Simulation summary

formula & space group & method & result \\
\hline
Y3FeO6 & Cmc2_1, orthorhombic & r²SCAN+U & hull distance 16 meV per atom; D_calc 5.22 g/cm3 \\
Rb2Tm2NpS6 & C2/m, monoclinic & r²SCAN+rVV10 & EFG tensor eigenvalue Vzz for Rb -5.85 ×10²¹ V/m²; asymmetry parameter η of the Rb EFG tensor 0.04; modulus of the rubidium nuclear quadrupole coupling e²Qq/h 18.9 MHz; highest Rb NQR frequency 9.45 MHz \\